First-principles data

Compound  Symmetry  System  Theory  Remark  Substitution energy E_sub [eV]
TiZr2HfTe8  P2/m  Br incorporated on the Te sublattice (next to 1 Ti and 2 Zr), site fraction 1/16  OFR2  doubtful: it includes the strain energy of another functional's geometry  -0.90
Ni5Mo  P-62m  W incorporated on the Mo sublattice, site fraction 1/6  HSE06 hybrid DFT  -  -0.16
gurimite (V2Ba3O8)  -  Hf incorporated on the vanadium sublattice, site fraction 1/4  DFT (PBEsol)  -  2.02
Pd2Ta  Immm  Mg incorporated on the Pd sublattice, site fraction 1/18  r²SCAN-L  doubtful: it includes the strain energy of another functional's geometry  0.77
L12 Ru3Nb  -  Cd incorporated on the Ru sublattice, site fraction 1/24  DFT (PBEsol)  doubtful  0.65
SnCdCu2S2Se2  Fmm2  Bi incorporated on the Se sublattice, site fraction 1/8  HSE06 hybrid DFT  -  2.11
Al2In2NP3  Pmm2  Ge incorporated on the P sublattice (site 1 of 2), site fraction 1/12  DFT (PBEsol)  -  1.79
Ni4Ag3In3  P-3m1  Ga substituting for In (11-fold site), 1 in 9  DFT-LDA  doubtful: it includes the strain energy of another functional's geometry  -0.06
Li2O  Fm-3m  P substituting for O, 1 in 16  r2SCAN meta-GGA  -  7.70
AgNi2Zr2  P4/mbm  Co incorporated on the Ni sublattice, site fraction 1/12  SevenNet-l3i5 (machine-learned potential)  -  0.32
PbPdF6  R-3  Cl incorporated on the F sublattice, site fraction 1/24  vdW-DF-cx  doubtful: it includes the strain energy of another functional's geometry  1.31
L12 Pt3Ag  Pm-3m  Ir substituting for Ag, 1 in 8  BEEF-vdW  doubtful: it includes the strain energy of another functional's geometry  0.26